Simulation summary

We ran r2SCAN+rVV10 on a single Pt adatom on one layer of pseudomorphic Cu on Pt(111) (remark: this method missed its lab check on metal adatoms; the program warned about an electronic state; the added element's arrangement is assumed) and found that its adsorption energy referenced to the isolated gas-phase atom (negative if bound) is -5.110 eV.